Compound	Space group	Case	Method	Hole conductivity effective mass (directional harmonic mean) [m0]
rhombohedral WSTe	#160	atomically thin sheet, 2 monolayers	MGGAC	0.624
ZrSn2S6	P-31m	sheet, 3 layers	r2SCAN+D3(BJ)	2.391